Relaxed structures from a DFT study of WOCl4 adsorbed on Si-terminated tetragonal WSi2(112) precovered with 3.2 N(CH3)2 per nm²

They can include metastable forms and reference structures, such as a clean host or a free molecule. Learned potentials proposed many of the starting structures, and made any amorphous part.

A slab (C8Cl4H24N4OSi60W25, net moment 1.5 μB), relaxed in rev-vdW-DF2 with the first 48 atoms held:
126
Lattice="12.8777 0 0 -3.2607 9.6582 0 0 0 27.5" pbc="T T F"
Si 3.079 3.092 6
Si 9.518 3.092 6
Si -0.154 6.311 6
Si 6.285 6.311 6
Si 3.051 9.531 6
Si 9.49 9.531 6
Si 5.51 2.3 6.67
Si 11.949 2.3 6.67
Si 2.276 5.519 6.67
Si 8.715 5.519 6.67
Si -0.957 8.739 6.67
Si 5.482 8.739 6.67
W 1.479 1.485 7.322
W 7.918 1.485 7.322
W 4.685 4.705 7.322
W 11.124 4.705 7.322
W 1.451 7.924 7.322
W 7.89 7.924 7.322
Si 3.887 0.671 7.973
Si 10.326 0.671 7.973
Si 0.654 3.89 7.973
Si 7.093 3.89 7.973
Si 3.86 7.109 7.973
Si 10.299 7.109 7.973
Si 3.085 3.098 8.643
Si 9.524 3.098 8.643
Si -0.148 6.317 8.643
Si 6.29 6.317 8.643
Si 3.057 9.537 8.643
Si 9.496 9.537 8.643
W 5.493 2.283 9.294
W 11.932 2.283 9.294
W 2.26 5.503 9.294
W 8.699 5.503 9.294
W -0.973 8.722 9.294
W 5.465 8.722 9.294
Si 1.462 1.468 9.946
Si 7.901 1.468 9.946
Si 4.668 4.688 9.946
Si 11.107 4.688 9.946
Si 1.435 7.907 9.946
Si 7.874 7.907 9.946
Si 3.893 0.676 10.616
Si 10.332 0.676 10.616
Si 0.66 3.896 10.616
Si 7.099 3.896 10.616
Si 3.866 7.115 10.616
Si 10.304 7.115 10.616
W 9.521 3.097 11.246
W 3.081 3.099 11.267
W -0.155 6.313 11.26
W 6.292 6.316 11.257
W 3.056 9.533 11.259
W 9.49 9.532 11.255
Si 5.499 2.303 11.893
Si 11.965 2.286 11.867
Si 2.265 5.535 11.895
Si 8.709 5.531 11.869
Si -0.948 8.74 11.889
Si 5.48 8.737 11.886
Si 7.888 1.439 12.735
Si 11.101 4.694 12.723
Si 1.455 1.465 12.793
Si 4.673 4.677 12.777
Si 1.416 7.882 12.848
Si 7.867 7.894 12.783
W 7.129 3.911 13.146
W 3.903 0.688 13.153
W 10.344 0.696 13.159
W 0.666 3.917 13.154
W 3.895 7.134 13.156
W 10.324 7.134 13.157
Si 9.438 3.022 13.828
Si 3.068 3.038 13.875
Si 6.27 6.237 13.865
Si -0.195 6.265 13.894
Si 3.03 9.467 13.863
Si 9.43 9.501 13.85
Si 11.816 2.554 14.383
Si 5.808 2.169 14.521
Si 2.495 5.437 14.519
Si 8.929 5.443 14.46
Si 5.658 8.69 14.532
Si -0.989 8.887 14.526
O 9.154 5.147 16.14
H 5.348 4.278 16.241
N 5.77 8.521 16.248
N -1.211 9.051 16.235
N 5.802 2.216 16.256
N 2.329 5.494 16.25
H 2.219 7.598 16.251
H 10.361 0.484 16.426
H 3.632 0.771 16.404
H 4.537 6.81 16.385
H 9.966 7.805 16.372
H 6.054 0.15 16.596
H 2.382 3.411 16.579
Cl 11.357 3.01 16.764
C 1.856 6.74 16.839
C 5.65 3.491 16.948
H 0.748 6.789 16.859
C 2.849 0.314 17.024
C 5.157 7.455 17.022
C -2.375 8.563 16.959
C 6.159 1.109 17.127
C 1.997 4.325 17.054
C 6.638 9.369 17.05
H 0.907 4.21 17.195
H -3.075 9.395 17.178
H 2.214 1.124 17.436
H 6.583 3.812 17.444
H 7.202 1.188 17.479
H 5.936 6.835 17.506
H 7.433 8.766 17.527
H 4.867 3.409 17.726
W 9.779 4.68 17.8
H 4.519 7.875 17.823
H 9.329 0.211 17.854
H 2.223 6.841 17.876
H -2.076 8.114 17.92
H 0.06 9.451 17.878
H 5.502 1.086 18.016
H 2.464 4.415 18.052
Cl -1.229 5.624 18.689
Cl 8.889 2.924 18.939
Cl 8.396 6.176 18.908

A slab (C8Cl4H24N4OSi60W25, net moment 1.5 μB), relaxed in rev-vdW-DF2 with the first 48 atoms held:
126
Lattice="12.8777 0 0 -3.2607 9.6582 0 0 0 27.5" pbc="T T F"
Si 3.079 3.092 6
Si 9.518 3.092 6
Si -0.154 6.311 6
Si 6.285 6.311 6
Si 3.051 9.531 6
Si 9.49 9.531 6
Si 5.51 2.3 6.67
Si 11.949 2.3 6.67
Si 2.276 5.519 6.67
Si 8.715 5.519 6.67
Si -0.957 8.739 6.67
Si 5.482 8.739 6.67
W 1.479 1.485 7.322
W 7.918 1.485 7.322
W 4.685 4.705 7.322
W 11.124 4.705 7.322
W 1.451 7.924 7.322
W 7.89 7.924 7.322
Si 3.887 0.671 7.973
Si 10.326 0.671 7.973
Si 0.654 3.89 7.973
Si 7.093 3.89 7.973
Si 3.86 7.109 7.973
Si 10.299 7.109 7.973
Si 3.085 3.098 8.643
Si 9.524 3.098 8.643
Si -0.148 6.317 8.643
Si 6.29 6.317 8.643
Si 3.057 9.537 8.643
Si 9.496 9.537 8.643
W 5.493 2.283 9.294
W 11.932 2.283 9.294
W 2.26 5.503 9.294
W 8.699 5.503 9.294
W -0.973 8.722 9.294
W 5.465 8.722 9.294
Si 1.462 1.468 9.946
Si 7.901 1.468 9.946
Si 4.668 4.688 9.946
Si 11.107 4.688 9.946
Si 1.435 7.907 9.946
Si 7.874 7.907 9.946
Si 3.893 0.676 10.616
Si 10.332 0.676 10.616
Si 0.66 3.896 10.616
Si 7.099 3.896 10.616
Si 3.866 7.115 10.616
Si 10.304 7.115 10.616
W 9.521 3.097 11.246
W 3.081 3.099 11.267
W -0.156 6.313 11.26
W 6.292 6.316 11.257
W 3.056 9.533 11.26
W 9.49 9.532 11.255
Si 5.499 2.303 11.893
Si 11.965 2.286 11.867
Si 2.265 5.535 11.895
Si 8.709 5.531 11.869
Si -0.948 8.741 11.888
Si 5.48 8.737 11.886
Si 7.888 1.439 12.734
Si 11.101 4.694 12.723
Si 1.455 1.465 12.794
Si 4.673 4.676 12.777
Si 1.416 7.882 12.847
Si 7.867 7.894 12.783
W 7.129 3.91 13.147
W 3.903 0.688 13.153
W 10.344 0.696 13.159
W 0.666 3.917 13.153
W 3.895 7.134 13.156
W 10.324 7.133 13.157
Si 9.438 3.022 13.828
Si 3.068 3.038 13.875
Si 6.27 6.237 13.865
Si -0.195 6.265 13.894
Si 3.03 9.467 13.863
Si 9.43 9.501 13.851
Si 11.816 2.554 14.383
Si 5.81 2.168 14.522
Si 2.494 5.438 14.519
Si 8.93 5.441 14.46
Si 5.658 8.691 14.532
Si -0.985 8.883 14.525
O 9.156 5.143 16.14
H 5.369 4.28 16.241
H 2.21 7.599 16.25
N 5.769 8.52 16.247
N -1.211 9.046 16.233
N 5.801 2.214 16.257
N 2.327 5.495 16.251
H 10.362 0.482 16.426
H 3.604 0.797 16.404
H 4.532 6.812 16.384
H 9.99 7.768 16.368
H 6.024 0.144 16.595
H 2.384 3.413 16.579
Cl 11.36 3.006 16.763
C 1.85 6.74 16.838
H 0.742 6.786 16.861
C 2.826 0.329 17.022
C 5.653 3.489 16.95
C 5.153 7.456 17.022
C -2.369 8.54 16.954
C 6.14 1.101 17.128
C 1.998 4.326 17.055
C 6.637 9.368 17.051
H 0.909 4.21 17.197
H -3.087 9.36 17.163
H 2.173 1.129 17.424
H 7.184 1.166 17.483
H 6.582 3.797 17.459
H 5.93 6.836 17.507
H 7.431 8.764 17.528
H 4.859 3.413 17.717
W 9.778 4.674 17.801
H 4.515 7.877 17.821
H 9.328 0.211 17.854
H 2.218 6.843 17.875
H -2.068 8.103 17.919
H 0.041 9.48 17.882
H 5.481 1.086 18.014
H 2.466 4.417 18.052
Cl -1.231 5.611 18.7
Cl 8.887 2.914 18.931
Cl 8.395 6.169 18.908

A slab (C8Cl4H24N4OSi60W25, net moment 1.5 μB), relaxed in rev-vdW-DF2 with the first 48 atoms held:
126
Lattice="12.8777 0 0 -3.2607 9.6582 0 0 0 27.5" pbc="T T F"
Si 3.079 3.092 6
Si 9.518 3.092 6
Si -0.154 6.311 6
Si 6.285 6.311 6
Si 3.051 9.531 6
Si 9.49 9.531 6
Si 5.51 2.3 6.67
Si 11.949 2.3 6.67
Si 2.276 5.519 6.67
Si 8.715 5.519 6.67
Si -0.957 8.739 6.67
Si 5.482 8.739 6.67
W 1.479 1.485 7.322
W 7.918 1.485 7.322
W 4.685 4.705 7.322
W 11.124 4.705 7.322
W 1.451 7.924 7.322
W 7.89 7.924 7.322
Si 3.887 0.671 7.973
Si 10.326 0.671 7.973
Si 0.654 3.89 7.973
Si 7.093 3.89 7.973
Si 3.86 7.109 7.973
Si 10.299 7.109 7.973
Si 3.085 3.098 8.643
Si 9.524 3.098 8.643
Si -0.148 6.317 8.643
Si 6.29 6.317 8.643
Si 3.057 9.537 8.643
Si 9.496 9.537 8.643
W 5.493 2.283 9.294
W 11.932 2.283 9.294
W 2.26 5.503 9.294
W 8.699 5.503 9.294
W -0.973 8.722 9.294
W 5.465 8.722 9.294
Si 1.462 1.468 9.946
Si 7.901 1.468 9.946
Si 4.668 4.688 9.946
Si 11.107 4.688 9.946
Si 1.435 7.907 9.946
Si 7.874 7.907 9.946
Si 3.893 0.676 10.616
Si 10.332 0.676 10.616
Si 0.66 3.896 10.616
Si 7.099 3.896 10.616
Si 3.866 7.115 10.616
Si 10.304 7.115 10.616
W 9.521 3.097 11.246
W 3.081 3.099 11.268
W -0.155 6.313 11.26
W 6.292 6.317 11.257
W 3.056 9.533 11.26
W 9.49 9.532 11.254
Si 5.498 2.303 11.893
Si 11.965 2.286 11.867
Si 2.265 5.535 11.895
Si 8.71 5.531 11.869
Si -0.947 8.74 11.889
Si 5.48 8.738 11.886
Si 7.889 1.44 12.735
Si 11.1 4.695 12.723
Si 1.455 1.466 12.792
Si 4.673 4.677 12.778
Si 1.415 7.882 12.849
Si 7.867 7.895 12.781
W 7.129 3.911 13.146
W 3.903 0.688 13.154
W 10.345 0.696 13.16
W 0.667 3.917 13.154
W 3.895 7.134 13.156
W 10.323 7.134 13.157
Si 9.437 3.025 13.829
Si 9.43 9.503 13.848
Si 3.068 3.038 13.876
Si 6.271 6.238 13.865
Si -0.197 6.266 13.894
Si 3.03 9.467 13.863
Si 11.814 2.557 14.382
Si 5.81 2.169 14.522
Si 2.492 5.441 14.518
Si 8.922 5.449 14.459
Si 5.66 8.69 14.533
Si -1 8.897 14.527
O 9.14 5.158 16.141
H 5.335 4.279 16.234
N 2.328 5.502 16.25
H 2.241 7.607 16.249
N 5.772 8.523 16.248
N -1.221 9.064 16.236
N 5.807 2.221 16.256
H 10.338 0.506 16.427
H 3.667 0.729 16.406
H 4.554 6.801 16.387
H 9.917 7.873 16.372
H 6.092 0.16 16.6
H 2.36 3.419 16.581
Cl 11.349 3.029 16.769
C 1.868 6.754 16.837
C 5.644 3.497 16.944
H 0.761 6.815 16.857
C 2.875 0.292 17.028
C 5.171 7.45 17.023
C -2.4 8.614 16.96
C 6.173 1.121 17.132
C 1.988 4.338 17.057
C 6.626 9.385 17.051
H 0.898 4.235 17.203
H -3.072 9.468 17.18
H 6.575 3.827 17.437
H 2.272 1.118 17.453
H 7.212 1.22 17.493
H 5.957 6.838 17.504
H 7.43 8.795 17.529
H 4.863 3.411 17.722
W 9.777 4.702 17.799
H 4.532 7.863 17.826
H 9.309 0.218 17.855
H 2.236 6.852 17.874
H -2.116 8.153 17.92
H 0.076 9.405 17.873
H 5.509 1.087 18.014
H 2.461 4.424 18.052
Cl -1.229 5.667 18.661
Cl 8.399 6.199 18.911
Cl 8.897 2.951 18.954

A slab (C8Cl4H24N4OSi60W25, net moment 1.5 μB), relaxed in rev-vdW-DF2 with the first 48 atoms held:
126
Lattice="12.8777 0 0 -3.2607 9.6582 0 0 0 27.5" pbc="T T F"
Si 3.079 3.092 6
Si 9.518 3.092 6
Si -0.154 6.311 6
Si 6.285 6.311 6
Si 3.051 9.531 6
Si 9.49 9.531 6
Si 5.51 2.3 6.67
Si 11.949 2.3 6.67
Si 2.276 5.519 6.67
Si 8.715 5.519 6.67
Si -0.957 8.739 6.67
Si 5.482 8.739 6.67
W 1.479 1.485 7.322
W 7.918 1.485 7.322
W 4.685 4.705 7.322
W 11.124 4.705 7.322
W 1.451 7.924 7.322
W 7.89 7.924 7.322
Si 3.887 0.671 7.973
Si 10.326 0.671 7.973
Si 0.654 3.89 7.973
Si 7.093 3.89 7.973
Si 3.86 7.109 7.973
Si 10.299 7.109 7.973
Si 3.085 3.098 8.643
Si 9.524 3.098 8.643
Si -0.148 6.317 8.643
Si 6.29 6.317 8.643
Si 3.057 9.537 8.643
Si 9.496 9.537 8.643
W 5.493 2.283 9.294
W 11.932 2.283 9.294
W 2.26 5.503 9.294
W 8.699 5.503 9.294
W -0.973 8.722 9.294
W 5.465 8.722 9.294
Si 1.462 1.468 9.946
Si 7.901 1.468 9.946
Si 4.668 4.688 9.946
Si 11.107 4.688 9.946
Si 1.435 7.907 9.946
Si 7.874 7.907 9.946
Si 3.893 0.676 10.616
Si 10.332 0.676 10.616
Si 0.66 3.896 10.616
Si 7.099 3.896 10.616
Si 3.866 7.115 10.616
Si 10.304 7.115 10.616
W 3.079 3.096 11.246
W 9.522 3.099 11.246
W -0.152 6.312 11.257
W 6.288 6.314 11.267
W 3.055 9.534 11.263
W 9.496 9.536 11.267
Si 5.517 2.3 11.884
Si 11.957 2.29 11.867
Si 2.268 5.532 11.882
Si 8.701 5.534 11.881
Si -0.943 8.724 11.898
Si 5.477 8.743 11.883
Si 1.462 1.474 12.742
Si 11.104 4.689 12.717
Si 7.878 1.436 12.777
Si 4.653 4.675 12.793
Si 7.87 7.9 12.791
Si 1.406 7.89 12.854
W 3.913 0.707 13.148
W 10.356 0.703 13.147
W 3.874 7.121 13.144
W 0.679 3.92 13.162
W 7.122 3.914 13.161
W 10.315 7.115 13.155
Si 3.036 3.047 13.841
Si 9.442 3.018 13.822
Si -0.214 6.277 13.895
Si 6.261 6.266 13.874
Si 3.015 9.473 13.881
Si 9.443 9.503 13.876
Si 11.829 2.542 14.391
Si 5.539 2.41 14.521
Si 8.973 5.403 14.496
Si 2.404 5.52 14.523
Si 5.64 8.665 14.487
Si -1.069 9.01 14.509
H 8.075 1.011 16.228
N 5.408 2.498 16.241
O 9.209 5.1 16.179
N 2.455 5.404 16.245
H 1.031 8.444 16.247
N 5.587 8.7 16.225
N -1.037 8.85 16.245
H 1.399 3.58 16.348
H 3.882 1.055 16.42
H 6.786 4.081 16.378
H 3.577 7.183 16.462
H 6.345 6.76 16.586
H 0.02 7.061 16.742
H -3.034 9.372 16.688
Cl 11.4 2.959 16.766
C 0.122 8.165 16.801
C 8.616 0.315 16.89
H 10.205 7.638 16.924
C 4.588 1.613 17.048
C 6.131 3.482 17.027
C 1.829 4.341 17.014
C -2.26 8.661 17.016
C 3.128 6.388 17.077
C 6.318 7.757 17.053
H 9.561 0.797 17.199
H 7.364 8.077 17.229
H 5.43 4.168 17.541
H 5.214 0.895 17.613
H 2.575 3.855 17.669
H 1.02 4.732 17.654
H 3.93 5.912 17.671
H 8.002 0.158 17.797
H 4.003 2.195 17.782
H 6.745 2.994 17.803
H 2.419 6.848 17.791
W 9.788 4.587 17.855
H 0.257 8.44 17.863
H 5.831 7.657 18.039
H -2.059 8.85 18.084
Cl -1.287 5.598 18.783
Cl 8.327 5.965 18.999
Cl 9.107 2.802 19.093

A slab (C8Cl4H24N4OSi60W25, net moment 1 μB), relaxed in rev-vdW-DF2 with the first 48 atoms held:
126
Lattice="12.8777 0 0 -3.2607 9.6582 0 0 0 27.5" pbc="T T F"
Si 3.079 3.092 6
Si 9.518 3.092 6
Si -0.154 6.311 6
Si 6.285 6.311 6
Si 3.051 9.531 6
Si 9.49 9.531 6
Si 5.51 2.3 6.67
Si 11.949 2.3 6.67
Si 2.276 5.519 6.67
Si 8.715 5.519 6.67
Si -0.957 8.739 6.67
Si 5.482 8.739 6.67
W 1.479 1.485 7.322
W 7.918 1.485 7.322
W 4.685 4.705 7.322
W 11.124 4.705 7.322
W 1.451 7.924 7.322
W 7.89 7.924 7.322
Si 3.887 0.671 7.973
Si 10.326 0.671 7.973
Si 0.654 3.89 7.973
Si 7.093 3.89 7.973
Si 3.86 7.109 7.973
Si 10.299 7.109 7.973
Si 3.085 3.098 8.643
Si 9.524 3.098 8.643
Si -0.148 6.317 8.643
Si 6.29 6.317 8.643
Si 3.057 9.537 8.643
Si 9.496 9.537 8.643
W 5.493 2.283 9.294
W 11.932 2.283 9.294
W 2.26 5.503 9.294
W 8.699 5.503 9.294
W -0.973 8.722 9.294
W 5.465 8.722 9.294
Si 1.462 1.468 9.946
Si 7.901 1.468 9.946
Si 4.668 4.688 9.946
Si 11.107 4.688 9.946
Si 1.435 7.907 9.946
Si 7.874 7.907 9.946
Si 3.893 0.676 10.616
Si 10.332 0.676 10.616
Si 0.66 3.896 10.616
Si 7.099 3.896 10.616
Si 3.866 7.115 10.616
Si 10.304 7.115 10.616
W 3.076 3.101 11.256
W 9.522 3.09 11.258
W -0.149 6.312 11.266
W 6.286 6.316 11.263
W 3.062 9.532 11.258
W 9.487 9.539 11.263
Si 5.498 2.31 11.889
Si 11.948 2.304 11.854
Si 2.276 5.517 11.881
Si 8.721 5.512 11.887
Si -0.964 8.742 11.884
Si 5.482 8.736 11.865
Si 7.906 1.472 12.742
Si 1.458 1.454 12.791
Si 4.66 4.67 12.812
Si 11.086 4.681 12.803
Si 1.426 7.898 12.783
Si 7.882 7.903 12.759
W 3.902 0.688 13.123
W 7.115 3.906 13.146
W 10.353 0.697 13.17
W 0.675 3.921 13.17
W 3.886 7.133 13.178
W 10.312 7.122 13.151
Si 3.014 9.504 13.848
Si 3.062 3.018 13.87
Si 9.464 3.068 13.888
Si -0.193 6.284 13.87
Si 6.281 6.264 13.859
Si 9.487 9.473 13.893
Si 5.567 8.726 14.329
Si 11.996 2.326 14.373
Si 5.749 2.198 14.521
Si 2.365 5.533 14.522
Si 8.709 5.633 14.534
Si -0.78 8.706 14.518
H 2.103 1.289 16.113
N 5.588 2.093 16.245
N -0.727 8.883 16.246
N 2.334 5.526 16.252
N 8.685 5.515 16.254
H 10.78 5.668 16.35
H 1.054 3.875 16.373
H 4.879 4.069 16.374
H 3.698 7.113 16.392
H 6.598 5.371 16.472
H 4.821 0.144 16.697
H 6.603 0.291 16.69
Cl 11.921 2.302 16.745
H -0.219 6.895 16.702
C 2.188 0.495 16.872
C 5.668 0.812 16.941
Cl 8.724 2.056 16.926
Cl 8.618 8.702 16.854
C 4.896 3.144 16.969
C 1.53 4.609 17.034
C 9.92 5.517 17.018
C 3.126 6.446 17.048
C 7.508 5.366 17.088
H 3.844 2.87 17.179
C -0.445 7.841 17.212
H 1.228 0.419 17.407
H 10.051 4.554 17.542
H 2.964 0.793 17.599
H 0.736 5.136 17.598
W 10.378 0.615 17.679
H 7.543 4.419 17.654
H 3.836 5.902 17.699
H 2.484 7.066 17.701
H 2.151 4.067 17.771
H 7.437 6.205 17.803
H 9.908 6.324 17.772
H 0.434 8.113 17.827
Cl 5.53 8.572 17.811
H 5.395 3.356 17.932
H -1.296 7.685 17.899
H 5.688 0.985 18.029
O 10.716 0.93 19.304

A slab (C8Cl4H24N4OSi60W25, net moment 0.5 μB), relaxed in rev-vdW-DF2 with the first 48 atoms held:
126
Lattice="12.8777 0 0 -3.2607 9.6582 0 0 0 27.5" pbc="T T F"
Si 3.079 3.092 6
Si 9.518 3.092 6
Si -0.154 6.311 6
Si 6.285 6.311 6
Si 3.051 9.531 6
Si 9.49 9.531 6
Si 5.51 2.3 6.67
Si 11.949 2.3 6.67
Si 2.276 5.519 6.67
Si 8.715 5.519 6.67
Si -0.957 8.739 6.67
Si 5.482 8.739 6.67
W 1.479 1.485 7.322
W 7.918 1.485 7.322
W 4.685 4.705 7.322
W 11.124 4.705 7.322
W 1.451 7.924 7.322
W 7.89 7.924 7.322
Si 3.887 0.671 7.973
Si 10.326 0.671 7.973
Si 0.654 3.89 7.973
Si 7.093 3.89 7.973
Si 3.86 7.109 7.973
Si 10.299 7.109 7.973
Si 3.085 3.098 8.643
Si 9.524 3.098 8.643
Si -0.148 6.317 8.643
Si 6.29 6.317 8.643
Si 3.057 9.537 8.643
Si 9.496 9.537 8.643
W 5.493 2.283 9.294
W 11.932 2.283 9.294
W 2.26 5.503 9.294
W 8.699 5.503 9.294
W -0.973 8.722 9.294
W 5.465 8.722 9.294
Si 1.462 1.468 9.946
Si 7.901 1.468 9.946
Si 4.668 4.688 9.946
Si 11.107 4.688 9.946
Si 1.435 7.907 9.946
Si 7.874 7.907 9.946
Si 3.893 0.676 10.616
Si 10.332 0.676 10.616
Si 0.66 3.896 10.616
Si 7.099 3.896 10.616
Si 3.866 7.115 10.616
Si 10.304 7.115 10.616
W 3.082 3.095 11.258
W 9.516 3.097 11.263
W -0.15 6.312 11.254
W 6.287 6.313 11.263
W 3.055 9.531 11.258
W 9.496 9.534 11.255
Si 5.511 2.309 11.874
Si 11.948 2.302 11.882
Si 2.28 5.519 11.876
Si 8.714 5.518 11.888
Si -0.96 8.74 11.876
Si 5.472 8.747 11.896
Si 7.908 1.446 12.793
Si 1.461 1.455 12.8
Si 4.665 4.68 12.769
Si 11.107 4.666 12.794
Si 1.421 7.904 12.765
Si 7.882 7.889 12.77
W 3.91 0.694 13.149
W 10.358 0.692 13.157
W 0.68 3.911 13.166
W 7.121 3.923 13.175
W 3.88 7.134 13.16
W 10.325 7.124 13.152
Si 9.52 3.038 13.87
Si 3.072 3.055 13.868
Si -0.182 6.278 13.853
Si 6.281 6.266 13.863
Si 3.038 9.459 13.883
Si 9.475 9.453 13.858
Si 5.665 2.228 14.344
Si 2.322 5.554 14.354
Si -0.731 2.217 14.526
Si 8.945 5.455 14.543
Si 5.778 8.618 14.529
Si -0.809 8.703 14.505
N -0.638 2.146 16.246
N 5.528 8.635 16.247
N -0.74 8.707 16.233
H 2.816 1.137 16.329
H 8.892 1.081 16.341
N 8.779 5.473 16.265
H 11.292 0.266 16.45
H 8.121 3.476 16.448
H 0.313 4.026 16.379
H 9.371 7.494 16.409
H 5.324 6.544 16.499
H -1.167 6.652 16.514
C 8.439 0.24 16.886
H 7.338 0.388 16.906
C 2.911 0.249 16.969
C -0.047 3.22 17.034
C 8.171 4.4 17.039
C 8.864 6.725 17.011
H 3.874 7.482 16.953
C 4.981 7.484 16.956
C 11.787 1.031 17.064
C -0.727 7.506 17.053
H 3.954 0.185 17.332
H 7.856 7.101 17.27
H 0.31 7.229 17.329
H 7.14 4.659 17.351
H 12.643 0.565 17.589
H 0.807 2.851 17.631
H -0.786 3.645 17.736
H 11.072 1.377 17.832
H 8.796 0.256 17.93
H 2.26 0.376 17.852
H 9.427 6.577 17.948
H 8.765 4.207 17.95
H 5.31 7.5 18.009
H -1.303 7.663 17.979
Cl 2.33 5.525 18.506
Cl 2.55 8.607 19.33
Cl -0.495 5.345 19.991
W 1.288 6.83 20.15
Cl -0.282 8.42 20.754
O 2.06 6.404 21.586

A slab (C8Cl4H24N4OSi60W25), relaxed in rev-vdW-DF2 with the first 48 atoms held:
126
Lattice="12.8777 0 0 -3.2607 9.6582 0 0 0 27.5" pbc="T T F"
Si 3.079 3.092 6
Si 9.518 3.092 6
Si -0.154 6.311 6
Si 6.285 6.311 6
Si 3.051 9.531 6
Si 9.49 9.531 6
Si 5.51 2.3 6.67
Si 11.949 2.3 6.67
Si 2.276 5.519 6.67
Si 8.715 5.519 6.67
Si -0.957 8.739 6.67
Si 5.482 8.739 6.67
W 1.479 1.485 7.322
W 7.918 1.485 7.322
W 4.685 4.705 7.322
W 11.124 4.705 7.322
W 1.451 7.924 7.322
W 7.89 7.924 7.322
Si 3.887 0.671 7.973
Si 10.326 0.671 7.973
Si 0.654 3.89 7.973
Si 7.093 3.89 7.973
Si 3.86 7.109 7.973
Si 10.299 7.109 7.973
Si 3.085 3.098 8.643
Si 9.524 3.098 8.643
Si -0.148 6.317 8.643
Si 6.29 6.317 8.643
Si 3.057 9.537 8.643
Si 9.496 9.537 8.643
W 5.493 2.283 9.294
W 11.932 2.283 9.294
W 2.26 5.503 9.294
W 8.699 5.503 9.294
W -0.973 8.722 9.294
W 5.465 8.722 9.294
Si 1.462 1.468 9.946
Si 7.901 1.468 9.946
Si 4.668 4.688 9.946
Si 11.107 4.688 9.946
Si 1.435 7.907 9.946
Si 7.874 7.907 9.946
Si 3.893 0.676 10.616
Si 10.332 0.676 10.616
Si 0.66 3.896 10.616
Si 7.099 3.896 10.616
Si 3.866 7.115 10.616
Si 10.304 7.115 10.616
W 9.522 3.091 11.241
W 6.284 6.315 11.25
W 3.076 3.097 11.257
W -0.148 6.313 11.258
W 3.061 9.534 11.268
W 9.488 9.536 11.254
Si 5.5 2.311 11.895
Si 11.945 2.288 11.861
Si 2.28 5.524 11.891
Si 8.709 5.533 11.882
Si -0.964 8.737 11.894
Si 5.484 8.742 11.898
Si 7.885 7.899 12.724
Si 7.905 1.448 12.773
Si 1.451 1.453 12.759
Si 4.65 4.667 12.817
Si 11.096 4.671 12.778
Si 1.423 7.908 12.823
W 3.896 0.696 13.141
W 7.131 3.92 13.147
W 10.319 7.121 13.134
W 10.363 0.722 13.18
W 0.675 3.917 13.164
W 3.886 7.135 13.169
Si 9.478 3.042 13.829
Si 3.037 3.027 13.875
Si 6.277 6.217 13.872
Si -0.212 6.29 13.856
Si 3.03 9.498 13.878
Si 9.389 9.383 14.111
Si 12.023 2.306 14.39
Si 5.741 8.559 14.419
Si 5.736 2.236 14.508
Si 8.935 5.47 14.531
Si 2.334 5.581 14.537
Si -1.026 8.905 14.52
O 8.721 8.953 15.706
N 5.53 2.329 16.223
H 5.471 4.443 16.216
N 9.068 5.331 16.24
H 0.763 4.047 16.312
N 2.217 5.565 16.265
N -0.896 8.958 16.263
H 1.303 1.12 16.421
H 7.803 3.658 16.446
H 10.382 6.967 16.356
H 0.35 7.266 16.434
W 7.088 9.369 16.404
H 5.434 0.248 16.547
Cl 11.531 2.158 16.547
H 3.608 7.131 16.501
Cl 8.406 0.959 16.744
C 5.146 3.592 16.832
H 4.045 3.65 16.944
C 1.367 4.649 17.005
C 9.912 6.225 17.014
Cl 6.437 7.19 17.042
C 1.646 0.29 17.055
C 5.184 1.191 17.052
C 8.41 4.332 17.063
C 3.026 6.428 17.113
C -0.134 8.024 17.068
H 4.105 1.19 17.282
H 10.699 5.642 17.529
H 9.161 3.727 17.601
H 1.966 3.96 17.632
H 0.655 8.546 17.639
H -2.497 9.51 17.556
H 0.683 5.2 17.677
H 3.733 5.842 17.727
H 2.301 0.71 17.838
H 5.599 3.692 17.834
H 7.76 4.821 17.81
H 9.318 6.76 17.778
H 2.386 7.005 17.804
H -0.779 7.509 17.803
H 5.744 1.228 18.003
Cl 7.613 9.545 18.695
